With PBEsol, we obtain for InAg [P$\bar{6}$m2] an average DOS within approximately ±0.2 eV of the Fermi level of 0.281 states/eV per atom and a ⟨v$_F$⟩ of 11.46 10⁵ m/s.
With LDA, we obtain for Pd an average DOS within approximately ±0.2 eV of the Fermi level of 2.202 states/eV per atom and a ⟨v$_F$⟩ of 2.909 10⁵ m/s.
With LDA, we obtain for ScB$_2$ [P6/mmm] (using the YB$_2$ cell parameters) an average DOS within approximately ±0.2 eV of the Fermi level of 0.374 states/eV per atom and a ⟨v$_F$⟩ of 5.458 10⁵ m/s.
Calculations on Cd$_2$AsI [R$\bar{3}$m] ((10$\bar{1}$0)-plane biaxial strain: +2%, cell clamped out of plane) with PBEsol yield an average DOS within approximately ±0.2 eV of the Fermi level of 0.236 states/eV per atom, a ⟨v$_F$⟩ of 6.191 10⁵ m/s, an elastic strain energy of 5.818 meV/atom and an average in-plane stress (σ$_{xx}$ + σ$_{yy}$)/2 (tensile > 0) of 1.930 GPa.
With PBE, we obtain for InScBaSi$_2$ [Cmmm] (+2.4% (001) biaxial strain) an average DOS within approximately ±0.2 eV of the Fermi level of 0.479 states/eV per atom and an average in-plane stress (σ$_{xx}$ + σ$_{yy}$)/2 (tensile > 0) of 0.832 GPa.
Calculations on WTaO$_4$ [I$\bar{4}$m2] with MS2 yield an average DOS within approximately ±0.2 eV of the Fermi level of 0.223 states/eV per atom.
With r2SCAN, we obtain for half-Heusler BiPtLu an average DOS within approximately ±0.2 eV of the Fermi level of 0.046 states/eV per atom.
Calculations on Pb$_2$Ge$_2$Se$_3$Te$_3$ [Cm] (+1.5% (001) biaxial strain) with LDA yield an average DOS within approximately ±0.2 eV of the Fermi level of 0.502 states/eV per atom, an elastic strain energy of 1.527 meV/atom and an average in-plane stress (σ$_{xx}$ + σ$_{yy}$)/2 (tensile > 0) of 0.494 GPa.
With LDA, we obtain for WTa$_4$N$_5$ [P$\bar{6}$m2] an average DOS within approximately ±0.2 eV of the Fermi level of 0.251 states/eV per atom.
Calculations on W2In2BC [Amm2] with revPBE yield an average DOS within approximately ±0.2 eV of the Fermi level of 0.454 states/eV per atom.
Calculations on VO$_2$ [P4$_2$/mnm] (using the SnO$_2$ cell parameters) with PBEsol yield an average DOS within approximately ±0.2 eV of the Fermi level of 1.049 states/eV per atom, a spin polarisation near the Fermi level of 100 % and a highest spin magnetic moment among all atomic sites of 1.031 Bohr magnetons.
With LAK, we obtain for TiZrN [Pmn2$_1$] an average DOS within approximately ±0.2 eV of the Fermi level of 0.431 states/eV per atom.